- non-crystalline InGaZnO4 formed by cooling at 270 kelvin per picosecond, O atom (bonded to 3 Ga; 3.73 Å from the defect) at interstitial H (charge +1; as a hydroxyl; nearest metals Ga at 2.5 Å, Ga at 2.6 Å, Ga at 2.7 Å, In at 2.8 Å and Zn at 2.8 Å): r2SCAN (remark: such values missed their lab check; a learned potential made the glass) ¹⁷O quadrupolar coupling constant C_Q 5.59 MHz, η_Q 0.15
- amorphous ternary oxide containing indium and zinc in a mole ratio of 1 to 3, O atom (bonded to 4 Zn; 3.13 Å from the defect) at interstitial H (charge -1; as H on metal; nearest metals Zn at 1.7 Å, Zn at 1.7 Å, Zn at 2.6 Å, In at 3.0 Å and Zn at 3.1 Å): r2SCAN (remark: such values missed their lab check; a learned potential made the glass; usually not the lowest form at this charge; includes a lasting rearrangement of the glass; the sign means little, as η is near 1) ¹⁷O quadrupolar coupling constant C_Q 2.66 MHz, η_Q 0.94